DFT results

Calculations on CsHS3 [P21] with DFT (PBEsol) (remark: without LO-TO splitting) yield an ω_max(Γ) of 1534 1/cm.
With EAM (force field), we obtain for Mo2 Ti3 [R-3m] ((0001) biaxial strain, ε = +1%) (remark: without LO-TO splitting) an ω_max(Γ) of 305 1/cm.